DFT results

We ran r2SCAN meta-GGA on Hg3Cd3SeTe5 [P3m1] (remark: doubtful: the gap is so narrow that the bands may be inverted) and found that its harmonic mean of the directional hole effective masses is 0.068 m₀.

We ran DFT (PBE) on Pb2ScTaS6 [C2/m] (+0.5% uniaxial strain along [100]) and found that its harmonic mean of the directional hole effective masses is 0.489 m₀, its strain-induced change in total energy is 0.127 meV/atom and its σ (uniaxial, tension positive) is 0.386 GPa.

When ordered YSc0.5In1.5N3 [C2] (+1.6% uniaxial strain along [001]) is calculated with DFT (PBEsol) (remark: doubtful), the harmonic mean of the directional hole effective masses is 0.570 m₀.

We ran DFT (PBEsol) on LaYTaNbO8 [P2] (+1.5% biaxial strain in the (001) plane, other dimensions held) and found that its harmonic mean of the directional hole effective masses is 1.843 m₀, its strain-induced change in total energy is 5.117 meV/atom and its average in-plane normal stress (+ tensile, − compressive) is 4.514 GPa.